DFT results

We ran HISS on indium vacancy (V_In) in the vicinity of the Al2O3/In0.5Ga0.5As(110) interface (2.6 Å deep in In0.5Ga0.5As at the lower interface 2, In0.5Ga0.5As(110)/Al2O3, 4 As neighbours) (remark: one site in one model; one charge is only metastable; includes a wider rearrangement of the stack; the defect moves or rebonds away from this site; not converged with the cell's size; an unsure charge correction; the same calculation in HSE06 missed its lab check) and found that its (0/-1) charge transition level above the VBM of In0.5Ga0.5As is -1.23 eV.